First-principles data

| Formula | Symmetry | Functional | Minimum distance from Te to its nearest neighbors [angstrom] | Maximum distance from Te to its first-shell neighbors [angstrom] |
|---|---|---|---|---|
| monoclinic Mg4HgPbSe4Te2 | Cm | HSE | 2.773 | 3.141 |
| monoclinic ordered PbS0.75Te0.25 | C2/m | HSE | 3.155 | 3.192 |
| monoclinic Cu2HfTe3 | C2/m | HSE | 2.590 | 3.097 |